| Crystal | Symmetry | Case | Functional | Remark | on-site IFC of Na (softest axis) [eV/Å²] | Middle eigenvalue of the on-site force-constant matrix of Na [eV/Å²] | Maximum principal value of the onsite force-constant tensor Φ_ii of the sodium atom [eV/Å²] |
|---|---|---|---|---|---|---|---|
| beta-gallium(III) oxide | C2/m | Na_Ga defect, octahedral Ga site, -2 charge state | DFT-r2SCAN | - | 5.9 | 9.3 | 10.2 |
| silicon | - | Naᵢ defect, net charge +1 e | DFT-PBEsol | its small supercell probably lowers the symmetry | 8.3 | 8.3 | 8.4 |